Simulation summary

According to r2SCAN, TlCl (Fm-3m) (in the unit cell of CsCl) has a B0 of 4 GPa. In experiments on unstrained TlCl (Pm-3m), the bulk modulus is 23.6 GPa.
According to PBEsol, ordered LaAs0.25P0.75 (Pm-3m) has a B0 of 76 GPa.